Compound; Case; Method; Remark; Result
methylated a-SiO2 slab modeling SiOCH, bearing 2.8 Si-CH3 groups and 1.4 OH groups per nm²; reaction O-H* + HfCp2Cl2 → O-Hf(C5H5)2Cl* + HCl (HfCp2Cl2 = dichlorobis(cyclopentadienyl)hafnium), 1.45 nm² supercell, gas pressure 10 Pa; transition-state theory on HSE06-D3(BJ)//r2SCAN+rVV10; "r2SCAN+rVV10 missed its lab check on sticking probabilities; one patch of a glass that a learned potential made; the slab may have a lower form"; "log10 of the net rate per site in s⁻¹ at 150 °C, for this reaction in the absence of competing ones 1.5; log10 of the net rate per site in s⁻¹ at 250 °C, for this reaction in the absence of competing ones 0.7; log10 of the net rate per site in s⁻¹ at 350 °C, for this reaction in the absence of competing ones 0.1; log10 of the net rate per site in s⁻¹ at 450 °C, for this reaction in the absence of competing ones -0.2"
isolated neutral He–Li atom pair; unrestricted formalism, lowest electronic state obtained; scalar-relativistic r2SCAN; -; "⟨S²⟩(R = 0.25 Å) 0.75; ⟨S²⟩(R = 0.3 Å) 0.75; ⟨S²⟩(R = 0.35 Å) 0.75; ⟨S²⟩(R = 0.4 Å) 0.75; ⟨S²⟩(R = 0.45 Å) 0.75; ⟨S²⟩(R = 0.5 Å) 0.75"
bare, flat fcc Ir(211) surface; single primitive cell in the surface plane, no lateral supercell; r2SCAN + Boltzmann transport; this method missed its lab check; "degree of diffuse electron scattering, 1 - p (0 when purely specular) 0.680; direction-averaged (ρ − ρ_bulk)·d per surface of a thick film 4.62 μΩ cm nm; excess resistivity × film thickness per surface, thick-film limit, for current flow along [01-1] 3.61 μΩ cm nm; excess resistivity × film thickness per surface, thick-film limit, for current flow along [1-1-1] 5.62 μΩ cm nm; unrelaxed 1 − p, with p the Fuchs specularity parameter (0 for specular reflection) 0.689; surface-scattering contribution to the resistivity–thickness product per surface, thick-film limit, for fully diffuse scattering (p = 0) 6.79 μΩ cm nm"
β-Si3N4(0001) with 6.0 NH2 and 6.0 NH per nm²; "band of the rock of CH3 bonded to N (mixed with the antisymmetric deformation of CH3 bonded to N; the highest in wavenumber of 4 such; one mode per cell) at the reacting site after the step N-H* + SiMe3(NMe2) → N-SiMe2(NMe2)* + CH4, 1.5 nm² cell"; PBEsol; "not checked against measurements; the product may have lower forms"; IR intensity per cell with the field normal to the surface 13 km/mol
gaseous ScBr3; name: scandium tribromide; ωB97X-D3(BJ); -; "Sc Hirshfeld charge 0.59 e; Hirshfeld charge per Br atom -0.20 e"
isolated Ag adatom on Ta(110); unreacted adsorbed state; r2SCAN+rVV10; this method missed its lab check; E_b = E_slab + E_atom − E_slab+atom 3.46 eV
breaking of the germanium-germanium bond in Ge(GeH3)2(OH)-GeH3 (a molecular model of germanium) by the HF2⁻ ion in water; explicit solvation by 3 extra waters, 1 molar etchant, direct channel, not via an adduct; ωB97M-V/SMD//B3LYP-D4; this method missed its lab check; "electronic energy of the reactant complex relative to the isolated reactants -39.0 kJ/mol; electronic energy of the first transition state relative to the separated reactants (Ge-F forms and Ge-Ge breaks) 55.8 kJ/mol; electronic energy of intermediate IM (target bond cleaved, entering group bonded to the central atom) measured from the separated-reactant limit 52.0 kJ/mol; ΔE(TS2, 3 H transfers) relative to separated reactants 91.1 kJ/mol; electronic energy of the post-reaction complex with respect to the separated reactants -42.1 kJ/mol"
gaseous TaOBr⁻; doublet, anion of: bromooxotantalum; ωB97X-D3(BJ); -; "Ta Hirshfeld charge -0.13 e; O Hirshfeld charge -0.49 e; Br Hirshfeld charge -0.38 e; Ta Hirshfeld spin population 0.99; O Hirshfeld spin population -0.02; Br Hirshfeld spin population 0.03"